DFT results

Within DFT-LDA, Ag2GaInTe4 (Fmm2, no. 42) is found to have a longest distance from In to its first shell of neighbours of 2.809 Å.